When delta′-NbN [P63/mmc] (-2% biaxial strain in the (10-10) plane) is calculated with PBEsol (remark: without LO-TO splitting), the highest optical phonon frequency at Γ is 699 cm⁻¹.
When Zr2TiO6 [P-3m1] is calculated with PBE, the formation energy per atom is -3.2 eV per atom.
When Pd4Au3Ag [C2/m] is calculated with LDA, the calculated electronic band gap is 0.0 eV.
We ran PBE on Hf2LaKO6 [P4/mmm] and found that its formation energy per atom is -3.2 eV per atom.